We ran PBEsol on FeB2 in #59 (with the lattice vectors of RuB2) and found that its average DOS within approximately ±0.2 eV of the Fermi level is 0.346 states/eV per atom.